Calculated properties

Calculations on InSnTe2 in P4/mmm with DFT-HSE06 yield a computed band gap of 0.0 eV. Calculations on CTe2 in Cmce with HSE06+D3 yield a computed smallest direct gap of 1.693 eV.